Simulation summary

At the PBE+U level, Sr2Fe2GeO7 in P2_1, monoclinic shows a volume of 15.4 Å³/atom.
According to GGA-PBE, BaCo2CN in Fmmm, orthorhombic has a volume of 17.4 Å³/atom.
According to GGA-PBEsol, Nb2AsP in Pc, monoclinic has a volume of 16.3 Å³/atom.
According to GGA-PBE, Sc3In2N5 in C2/m (-0.5% uniaxial strain along [001]) has a volume of 12.2 Å³/atom.